Simulation summary

B3LYP-D4/C-PCM with no outer waters run on [Cu(H₂O)₄]⁺(aq), singlet with a tetrahedral ligand arrangement finished: shortest bond length from Cu to water = 2.130 Å, longest bond length from Cu to water = 2.171 Å